First-principles data

Q: What does r2SCAN+rVV10 give for NiAs-type chromium monotelluride?
A: The density is 6.38 g/cm3, the energy relative to the most stable decomposition products is 34 meV per atom, the cohesive energy per atom is 3.49 eV atom⁻¹ and the total DOS at the Fermi energy is 0.37 per eV per atom.

Task: estimate the DFT-r2SCAN result for LiCaOsH6 (I-4m2, tetragonal).
Answer: average volume per atom 10 Å³/atom

Task: estimate the r2SCAN+D4 result for iodine chloride (Pnma, orthorhombic).
Answer: net spin moment 0.0 μ_B/atom

Q: What does DFT-HSE06 give for AgCuGa2Se4 (I-4)?
A: The net spin moment is 0.0 μ_B/atom.